First-principles data

| formula | space group | method | bulk elastic modulus [GPa] |
|---|---|---|---|
| HfTa2MoC4 | Pmm2 | PET-OMAD-S (machine-learned potential) | 288 |